Formula	Space group	Method	Remark	Formation energy [eV per atom]
AlGaIn₂O₆	P6̄m2	r²SCAN	doubtful: it includes the strain energy of another functional's geometry	-2.23